DFT results

Within r²SCAN+rVV10, a (110)-oriented surface of InIr₃Te₂S₃ [P2₁2₁2₁, No. 19] is found to have a surface energy of 1.2 J/m². Within r²SCAN+rVV10, a (111)-oriented surface of Th₃TeO₈ [Cm, No. 8] (remark: may be polar) is found to have a surface energy of 1.1 J/m². A (100)-oriented surface of barium monogermanide [P2₁/c, No. 14] was studied in r2SCAN, where its surface energy equals 0.4 J/m². Within r2SCAN, a (112)-oriented surface of Zn₃Al₆SiP₄Se₈ [I-4, No. 82] is found to have a surface energy of 0.8 J/m².